Computed values

Formula, Theory, Remark, Activation barrier from the adsorbed reactant [eV]
bond scission of adsorbed CH₃CH₂CHC that gives CH₃CHCHC* and H* on ruthenium (0001), optB88-vdW//rev-vdW-DF2, the same calculation in rev-vdW-DF2 missed its lab check, 0.79
Al(CH₃)Cl* dissociation into AlCl* and CH₃* on Mo(321), RPBE//rev-vdW-DF2, -, 0.21